DFT results

r2SCAN meta-GGA run on amorphous multicomponent oxide with In, Ga and Zn cations in a mole ratio of 1:3:6, Zn atom (bonded to 4 O; 3.82 Å from the defect) at interstitial H (charge +1; as a hydroxyl; nearest metals Ga at 2.2 Å, Zn at 2.3 Å, Zn at 2.3 Å, Zn at 2.7 Å and Zn at 2.8 Å) (remark: not checked against measurements; a learned potential made the glass; includes a lasting rearrangement of the glass; without the cell's charged background, about 0.2 eV higher per unit of positive charge; with the core hole its sign may differ) finished: Zn 1s binding energy shift in the initial-state approximation, relative to the Zn mean in the pristine film = 0.12 eV, defect-induced initial-state shift in the Zn 1s binding energy of the same atom = 0.36 eV
r2SCAN meta-GGA run on amorphous InGaZnO4 (a-InGaZnO4), Zn atom (bonded to 5 O; 3.00 Å from the defect) at an O vacancy with one H 2.7 Å away (charge -1; as H on metal; the missing O was bonded to 1 In and 3 Zn; the metals nearest to the vacant site are In at 1.4 Å, Zn at 2.2 Å, Zn at 2.4 Å, Zn at 3.0 Å and In at 3.2 Å) (remark: not checked against measurements; a learned potential made the glass; metals trap two of the electrons, and in HSE06 such forms are almost never as stable as charge +1; includes a lasting rearrangement of the glass; without the cell's charged background, about 0.2 eV higher per unit of positive charge; with the core hole its sign may differ) finished: Zn 1s binding energy shift in the initial-state approximation, relative to the Zn mean in the pristine film = 0.47 eV, defect-induced initial-state shift in the Zn 1s binding energy of the same atom = 0.41 eV
r2SCAN meta-GGA run on amorphous multicomponent oxide with In, Ga and Zn cations in a mole ratio of 2:3:1, Zn atom (bonded to 5 O; 3.32 Å from the defect) at an O vacancy holding two H (charge 0; as two H on metals; the missing O was bonded to 1 In, 2 Ga and 1 Zn; nearest metals Ga at 2.0 Å, Ga at 2.2 Å, In at 2.3 Å, Zn at 2.8 Å and Ga at 3.4 Å) (remark: not checked against measurements; a learned potential made the glass; with the core hole its sign may differ) finished: Zn 1s binding energy shift in the initial-state approximation, relative to the Zn mean in the pristine film = -0.43 eV, defect-induced initial-state shift in the Zn 1s binding energy of the same atom = 0.10 eV
r2SCAN meta-GGA run on amorphous In-Zn oxide (In:Zn = 1:5), Zn atom (bonded to 4 O; 2.95 Å from the defect) at an O vacancy holding one H (charge +1; as H on metal; the missing O was bonded to 2 In and 1 Zn; nearest metals Zn at 2.0 Å, In at 2.1 Å, In at 2.5 Å, Zn at 2.8 Å and Zn at 3.2 Å) (remark: not checked against measurements; a learned potential made the glass; without the cell's charged background, about 0.2 eV higher per unit of positive charge; with the core hole its sign may differ) finished: Zn 1s binding energy shift in the initial-state approximation, relative to the Zn mean in the pristine film = -0.20 eV, defect-induced initial-state shift in the Zn 1s binding energy of the same atom = 0.05 eV
r2SCAN meta-GGA run on amorphous multicomponent oxide with In, Ga and Zn cations in a mole ratio of 5:1:6, Zn atom (bonded to 4 O; to 5 O without the defect; 3.45 Å from the defect) at an O vacancy with one H 2.5 Å away (charge -1; as H on metal; the missing O was bonded to 2 In and 2 Zn; the metals nearest to the vacant site are In at 1.6 Å, In at 1.9 Å, In at 2.5 Å, Zn at 2.5 Å and Zn at 2.8 Å) (remark: not checked against measurements; a learned potential made the glass; it may ionize in a larger cell; metals trap two of the electrons, and in HSE06 such forms are almost never as stable as charge +1; includes a lasting rearrangement of the glass; without the cell's charged background, about 0.2 eV higher per unit of positive charge; with the core hole its sign may differ) finished: Zn 1s binding energy shift in the initial-state approximation, relative to the Zn mean in the pristine film = -0.12 eV, defect-induced initial-state shift in the Zn 1s binding energy of the same atom = 0.14 eV
r2SCAN meta-GGA run on amorphous multicomponent oxide with In, Ga and Zn cations in a mole ratio of 4:1:1, Zn atom (bonded to 4 O; 3.46 Å from the defect) at an O vacancy (charge +2; the missing O was bonded to 2 In, 1 Ga and 1 Zn; nearest metals Zn at 2.2 Å, Ga at 2.3 Å, In at 2.5 Å, In at 2.5 Å and Ga at 3.2 Å) (remark: not checked against measurements; a learned potential made the glass; includes a lasting rearrangement of the glass; without the cell's charged background, about 0.2 eV higher per unit of positive charge; with the core hole its sign may differ) finished: Zn 1s binding energy shift in the initial-state approximation, relative to the Zn mean in the pristine film = -0.33 eV, defect-induced initial-state shift in the Zn 1s binding energy of the same atom = -0.03 eV
r2SCAN meta-GGA run on amorphous In-Zn oxide (In:Zn = 1:1), Zn atom (bonded to 5 O; 3.00 Å from the defect) at interstitial H (charge +1; as a hydroxyl; nearest metals In at 2.4 Å, Zn at 2.4 Å, In at 2.7 Å, Zn at 2.7 Å and In at 2.7 Å) (remark: not checked against measurements; a learned potential made the glass; without the cell's charged background, about 0.2 eV higher per unit of positive charge; with the core hole its sign may differ) finished: Zn 1s binding energy shift in the initial-state approximation, relative to the Zn mean in the pristine film = -0.19 eV, defect-induced initial-state shift in the Zn 1s binding energy of the same atom = 0.18 eV
r2SCAN meta-GGA run on amorphous Ga-Zn oxide (Ga:Zn = 2:1), Zn atom (bonded to 4 O; 2.31 Å from the defect) at interstitial H (charge -1; as a hydroxyl; nearest metals Zn at 2.3 Å, Ga at 2.4 Å, Zn at 2.9 Å, Ga at 2.9 Å and Ga at 3.1 Å) (remark: not checked against measurements; a learned potential made the glass; metals trap two of the electrons; includes a lasting rearrangement of the glass; without the cell's charged background, about 0.2 eV higher per unit of positive charge; with the core hole its sign may differ) finished: Zn 1s binding energy shift in the initial-state approximation, relative to the Zn mean in the pristine film = -0.41 eV, defect-induced initial-state shift in the Zn 1s binding energy of the same atom = -0.44 eV
r2SCAN meta-GGA run on amorphous In-Zn oxide (In:Zn = 2:1), Zn atom (bonded to 4 O; 3.55 Å from the defect) at an O vacancy holding one H (charge +1; as H on metal; the missing O was bonded to 2 In and 2 Zn; nearest metals Zn at 2.2 Å, Zn at 2.3 Å, In at 2.3 Å, In at 2.6 Å and In at 3.0 Å) (remark: not checked against measurements; a learned potential made the glass; without the cell's charged background, about 0.2 eV higher per unit of positive charge; with the core hole its sign may differ) finished: Zn 1s binding energy shift in the initial-state approximation, relative to the Zn mean in the pristine film = -0.04 eV, defect-induced initial-state shift in the Zn 1s binding energy of the same atom = 0.14 eV
r2SCAN meta-GGA run on amorphous multicomponent oxide with In, Ga and Zn cations in a mole ratio of 1:2:1, Zn atom (bonded to 5 O; 3.45 Å from the defect) at interstitial H (charge -1; as H on metal; nearest metals Ga at 1.5 Å, Ga at 2.6 Å, Ga at 2.8 Å, Ga at 3.4 Å and Zn at 3.4 Å) (remark: not checked against measurements; a learned potential made the glass; usually not the lowest form at this charge; includes a lasting rearrangement of the glass; without the cell's charged background, about 0.2 eV higher per unit of positive charge; with the core hole its sign may differ) finished: Zn 1s binding energy shift in the initial-state approximation, relative to the Zn mean in the pristine film = -0.15 eV, defect-induced initial-state shift in the Zn 1s binding energy of the same atom = -0.37 eV
r2SCAN meta-GGA run on amorphous GaZnO_x (Ga/Zn = 1/1), Zn atom (bonded to 4 O; 3.98 Å from the defect) at an O vacancy holding one H (charge +1; as H on metal; the missing O was bonded to 1 Ga and 3 Zn; nearest metals Zn at 1.9 Å, Zn at 1.9 Å, Ga at 2.0 Å, Zn at 2.4 Å and Zn at 3.7 Å) (remark: not checked against measurements; a learned potential made the glass; without the cell's charged background, about 0.2 eV higher per unit of positive charge; with the core hole its sign may differ) finished: Zn 1s binding energy shift in the initial-state approximation, relative to the Zn mean in the pristine film = 0.29 eV, defect-induced initial-state shift in the Zn 1s binding energy of the same atom = 0.28 eV
r2SCAN meta-GGA run on amorphous In-Ga-Zn oxide (In:Ga:Zn = 1:1:2), Zn atom (neighbours O at 1.91, 1.97, 1.98 and 2.06 Å; nearest metal Zn at 2.89 Å), defect-free, quenched sample 7 (remark: not checked against measurements; a learned potential made the glass) finished: Zn 1s binding energy shift in the initial-state approximation, relative to the Zn mean in the pristine film = -0.31 eV
r2SCAN meta-GGA run on amorphous multicomponent oxide with In, Ga and Zn cations in a mole ratio of 3:1:2, Zn atom (bonded to 5 O; 3.92 Å from the defect) at an O vacancy (charge +2; the missing O was bonded to 2 In and 1 Zn; nearest metals Zn at 2.2 Å, In at 2.6 Å, In at 2.6 Å, Zn at 2.9 Å and In at 3.1 Å) (remark: not checked against measurements; a learned potential made the glass; without the cell's charged background, about 0.2 eV higher per unit of positive charge; with the core hole its sign may differ) finished: Zn 1s binding energy shift in the initial-state approximation, relative to the Zn mean in the pristine film = -0.20 eV, defect-induced initial-state shift in the Zn 1s binding energy of the same atom = 0.22 eV
r2SCAN meta-GGA run on amorphous multicomponent oxide with In, Ga and Zn cations in a mole ratio of 1:4:1, Zn atom (bonded to 5 O; 2.91 Å from the defect) at an O vacancy holding one H (charge -1; as H on metal; the missing O was bonded to 2 Ga; nearest metals Ga at 1.9 Å, Ga at 2.3 Å, Zn at 2.6 Å, Ga at 2.9 Å and Zn at 3.0 Å) (remark: not checked against measurements; a learned potential made the glass; metals trap two of the electrons, and in HSE06 such forms are almost never as stable as charge +1; without the cell's charged background, about 0.2 eV higher per unit of positive charge; with the core hole its sign may differ) finished: Zn 1s binding energy shift in the initial-state approximation, relative to the Zn mean in the pristine film = -0.29 eV, defect-induced initial-state shift in the Zn 1s binding energy of the same atom = 0.26 eV
r2SCAN meta-GGA run on amorphous multicomponent oxide with In, Ga and Zn cations in a mole ratio of 3:2:1, Zn atom (neighbours O at 1.87, 1.89 and 2.01 Å; nearest metal Zn at 3.18 Å; 2.47 Å from the defect) at an O vacancy (charge +2; the missing O was bonded to 1 In, 1 Ga and 2 Zn; nearest metals Ga at 2.3 Å, Zn at 2.3 Å, Zn at 2.5 Å, In at 2.6 Å and Zn at 3.1 Å) (remark: not checked against measurements; a learned potential made the glass; without the cell's charged background, about 0.2 eV higher per unit of positive charge; with the core hole its sign may differ) finished: Zn 1s binding energy shift in the initial-state approximation, relative to the Zn mean in the pristine film = 0.90 eV, defect-induced initial-state shift in the Zn 1s binding energy of the same atom = 0.99 eV
r2SCAN meta-GGA run on amorphous Ga-Zn oxide (Ga:Zn = 1:5), Zn atom (bonded to 3 O and 1 H; to 4 O without the defect; 2.15 Å from the defect) at an O vacancy holding one H (charge -1; as H on metal; the missing O was bonded to 1 Ga and 3 Zn; nearest metals Zn at 1.6 Å, Zn at 2.2 Å, Zn at 2.2 Å, Ga at 2.3 Å and Zn at 3.3 Å) (remark: not checked against measurements; a learned potential made the glass; it may ionize in a larger cell; metals trap two of the electrons, and in HSE06 such forms are almost never as stable as charge +1; without the cell's charged background, about 0.2 eV higher per unit of positive charge; with the core hole its sign may differ) finished: Zn 1s binding energy shift in the initial-state approximation, relative to the Zn mean in the pristine film = 0.76 eV, defect-induced initial-state shift in the Zn 1s binding energy of the same atom = 0.91 eV
r2SCAN meta-GGA run on amorphous multicomponent oxide with In, Ga and Zn cations in a mole ratio of 5:1:3, Zn atom (bonded to 4 O; 3.37 Å from the defect) at an O vacancy with one H 2.5 Å away (charge -1; as H on metal; the missing O was bonded to 3 In and 1 Zn; the metals nearest to the vacant site are In at 1.6 Å, In at 1.8 Å, Zn at 2.7 Å, In at 2.7 Å and In at 3.3 Å) (remark: not checked against measurements; a learned potential made the glass; metals trap two of the electrons, and in HSE06 such forms are almost never as stable as charge +1; without the cell's charged background, about 0.2 eV higher per unit of positive charge; with the core hole its sign may differ) finished: Zn 1s binding energy shift in the initial-state approximation, relative to the Zn mean in the pristine film = -0.44 eV, defect-induced initial-state shift in the Zn 1s binding energy of the same atom = -0.05 eV
r2SCAN meta-GGA run on amorphous In-Ga-Zn oxide (In:Ga:Zn = 1:3:2), Zn atom (bonded to 4 O; 3.76 Å from the defect) at an O vacancy (charge 0; the missing O was bonded to 2 Ga and 1 Zn; nearest metals Ga at 1.7 Å, Ga at 1.7 Å, Zn at 2.8 Å, Ga at 3.2 Å and Ga at 3.3 Å) (remark: not checked against measurements; a learned potential made the glass; with the core hole its sign may differ) finished: Zn 1s binding energy shift in the initial-state approximation, relative to the Zn mean in the pristine film = -0.32 eV, defect-induced initial-state shift in the Zn 1s binding energy of the same atom = 0.12 eV
r2SCAN meta-GGA run on amorphous multicomponent oxide with In, Ga and Zn cations in a mole ratio of 2:1:3, Zn atom (bonded to 4 O; to 5 O without the defect; 2.16 Å from the defect) at an O vacancy (charge 0; the missing O was bonded to 1 In and 3 Zn; nearest metals In at 1.4 Å, Zn at 1.9 Å, Zn at 2.0 Å, Zn at 2.2 Å and Zn at 3.2 Å) (remark: not checked against measurements; a learned potential made the glass; with the core hole its sign may differ) finished: Zn 1s binding energy shift in the initial-state approximation, relative to the Zn mean in the pristine film = 0.54 eV, defect-induced initial-state shift in the Zn 1s binding energy of the same atom = 0.59 eV
r2SCAN meta-GGA run on amorphous InZnO_x (In/Zn = 1/3), Zn atom (bonded to 4 O; 3.82 Å from the defect) at an O vacancy (charge +2; the missing O was bonded to 1 In and 3 Zn; nearest metals Zn at 2.3 Å, Zn at 2.3 Å, Zn at 2.5 Å, In at 2.5 Å and Zn at 3.1 Å) (remark: not checked against measurements; a learned potential made the glass; includes a lasting rearrangement of the glass; without the cell's charged background, about 0.2 eV higher per unit of positive charge; with the core hole its sign may differ) finished: Zn 1s binding energy shift in the initial-state approximation, relative to the Zn mean in the pristine film = 0.22 eV, defect-induced initial-state shift in the Zn 1s binding energy of the same atom = 0.29 eV
r2SCAN meta-GGA run on amorphous multicomponent oxide with In, Ga and Zn cations in a mole ratio of 3:1:1, Zn atom (bonded to 4 O; 3.70 Å from the defect) at interstitial H (charge -1; as a hydroxyl; nearest metals Zn at 2.6 Å, In at 2.9 Å, In at 2.9 Å, Ga at 3.0 Å and In at 3.1 Å) (remark: not checked against measurements; a learned potential made the glass; it may ionize in a larger cell; metals trap two of the electrons, and in HSE06 such forms are almost never as stable as charge +1; without the cell's charged background, about 0.2 eV higher per unit of positive charge; with the core hole its sign may differ) finished: Zn 1s binding energy shift in the initial-state approximation, relative to the Zn mean in the pristine film = 0.22 eV, defect-induced initial-state shift in the Zn 1s binding energy of the same atom = -0.11 eV
r2SCAN meta-GGA run on amorphous GaZnO_x (Ga/Zn = 1/2), Zn atom (bonded to 5 O; 3.61 Å from the defect) at an O vacancy (charge 0; the missing O was bonded to 1 Ga and 2 Zn; nearest metals Ga at 1.5 Å, Zn at 1.5 Å, Zn at 2.1 Å, Ga at 3.2 Å and Zn at 3.4 Å) (remark: not checked against measurements; a learned potential made the glass; with the core hole its sign may differ) finished: Zn 1s binding energy shift in the initial-state approximation, relative to the Zn mean in the pristine film = -0.13 eV, defect-induced initial-state shift in the Zn 1s binding energy of the same atom = 0.00 eV
r2SCAN meta-GGA run on amorphous multicomponent oxide with In, Ga and Zn cations in a mole ratio of 2:1:2, Zn atom (bonded to 4 O; 3.66 Å from the defect) at an O vacancy holding one H (charge -1; as H on metal; the missing O was bonded to 3 In and 1 Zn; nearest metals In at 1.8 Å, In at 2.2 Å, Zn at 2.2 Å, In at 2.3 Å and Zn at 3.7 Å) (remark: not checked against measurements; a learned potential made the glass; it may ionize in a larger cell; metals trap two of the electrons, and in HSE06 such forms are almost never as stable as charge +1; without the cell's charged background, about 0.2 eV higher per unit of positive charge; with the core hole its sign may differ) finished: Zn 1s binding energy shift in the initial-state approximation, relative to the Zn mean in the pristine film = 0.08 eV, defect-induced initial-state shift in the Zn 1s binding energy of the same atom = 0.04 eV
r2SCAN meta-GGA run on amorphous InZnO_x (In/Zn = 1/2), Zn atom (bonded to 4 O; 3.19 Å from the defect) at an O vacancy with one H 2.5 Å away (charge -1; as H on metal; the missing O was bonded to 1 In and 3 Zn; the metals nearest to the vacant site are In at 1.6 Å, Zn at 1.8 Å, Zn at 1.8 Å, Zn at 2.1 Å and In at 3.4 Å) (remark: not checked against measurements; a learned potential made the glass; it may ionize in a larger cell; metals trap two of the electrons, and in HSE06 such forms are almost never as stable as charge +1; without the cell's charged background, about 0.2 eV higher per unit of positive charge; with the core hole its sign may differ) finished: Zn 1s binding energy shift in the initial-state approximation, relative to the Zn mean in the pristine film = 0.08 eV, defect-induced initial-state shift in the Zn 1s binding energy of the same atom = -0.14 eV